DFT results

DFT (LDA) run on Ti2Ga(001) surface [Cmcm, orthorhombic], film thickness 11.3 Å finished: near-Fermi-level density of states (DOS, window half-width ≈ 0.2 eV) = 1.401 states/eV per atom
DFT-PBEsol run on HfVS2Se2, Sb substituting for Se (next to 2 Hf and 1 V) in a sheet, 1 in 12 (remark: doubtful: a label or description may not fit the structure that was computed) finished: mean dopant–neighbour distance over the 3 closest atoms = 2.839 Å